DFT results

When ZnNi12O6(OH)8F6 (space group C2/m) is calculated with r2SCAN+U, the V/N is 9 Å3/atom.
We ran r²SCAN on silicon(IV) oxide (space group P212121, No. 19) and found that its net magnetic moment μ is 0.0 Bohr magnetons per atom.